Calculated properties

compound, space group, case, theory, result
hcp krypton, -, under 1.5 GPa, BEEF-vdW, C33 19.75 GPa; C44 3.48 GPa; νH 0.337
V4AuAlB2, P-6m2, -, HSE06, C33 315.2 GPa; C44 99.71 GPa; νH 0.268; polycrystalline longitudinal sound velocity 6.500 km/s; S-wave velocity of the polycrystalline material 3.658 km/s; θD^el 523.0 K